Crystal & Space group & System & Method & Remark & Result \\
\hline
SnV3C2Ge2 & Pmm2 & - & r²SCAN & doubtful & lowest ω_opt(Γ) (< 0 if imaginary) 24.23 cm⁻¹ \\
rubidium barium tantalum oxide (RbBa2TaO5) & Immm & -0.8% biaxial strain in the (010) plane & r²SCAN & - & energy difference ΔE with respect to the unstrained lattice 1.481 meV atom⁻¹; average of the two in-plane principal stresses (tension taken as positive) -1.686 GPa \\
Nb2Co2GaBi intermetallic & I-42d & - & HSE & - & heat of formation -0.1 eV per atom \\
Sc4PAsSb2 & P2/m & - & N12-SX & - & density of states within about 0.4 eV of the Fermi energy 0.149 states/eV per atom \\
Ti3Rh2Pt intermetallic & P4/mmm & - & HSE & doubtful: it includes the strain energy of another functional's geometry & heat of formation -0.9 eV per atom \\
scandium molybdenum tungsten nitride (Sc4MoWN8) & F222 & - & MS-B86bl & - & volume 13 A^3/atom \\
Sc2S3 & C2/m & -2.25% uniaxial strain along [010], other dimensions held & r²SCAN & - & energy difference ΔE with respect to the unstrained lattice 4.967 meV atom⁻¹; tension-positive uniaxial stress -3.375 GPa \\
molybdenum gallium carbide (Mo2GaC) & R3m & - & SevenNet-0 (machine-learned potential) & - & volume 14 A^3/atom \\